DFT results

## C₄H₂N₃O₄Rb (P2₁/c)
r2SCAN+rVV10 results
enthalpy of formation: -0.75 eV atom⁻¹

## ordered Cs₀.₇₅Rb₀.₂₅F (I4/mmm)
r2SCAN results
enthalpy of formation: -2.85 eV atom⁻¹

## Na₃TlF₇ (Cm)
r2SCAN results
enthalpy of formation: -2.34 eV atom⁻¹

## DyPt2Si (Pnma)
r2SCAN results
enthalpy of formation: -1.27 eV atom⁻¹

## Rh₃Si (Pnma)
r2SCAN results
enthalpy of formation: -0.53 eV atom⁻¹

## Cr₃Rh₄Si (I4/mmm)
r2SCAN results
enthalpy of formation: -0.37 eV atom⁻¹

## Ba2LaPt (P4/nmm)
r2SCAN results
enthalpy of formation: -0.63 eV atom⁻¹

## TaAsTe (Immm)
r2SCAN results
enthalpy of formation: -0.38 eV atom⁻¹

## K2ZrS3 (Cmcm)
r2SCAN+rVV10 results
enthalpy of formation: -1.72 eV atom⁻¹

## Sc2Ru3Sn (P-3m1)
r2SCAN results
enthalpy of formation: -0.56 eV atom⁻¹

## C₃₈H₁₈O₁₂S₂ (P1̄)
r2SCAN+rVV10 results
enthalpy of formation: -0.24 eV atom⁻¹

## Ca₂IrCuAl₄ (Amm2)
r2SCAN results
enthalpy of formation: -0.57 eV atom⁻¹

## Mg₄AgAu₁₅ (P4/mmm)
r2SCAN results
enthalpy of formation: -0.33 eV atom⁻¹

## SrCu₂Zn₁₀ (Fmmm)
r2SCAN results
enthalpy of formation: -0.14 eV atom⁻¹

## Rb₂HgTeSe (P2₁/m)
r2SCAN+rVV10 results
enthalpy of formation: -0.92 eV atom⁻¹

## Ni₃MnS₄ (P4̄3m)
r2SCAN results
enthalpy of formation: -0.53 eV atom⁻¹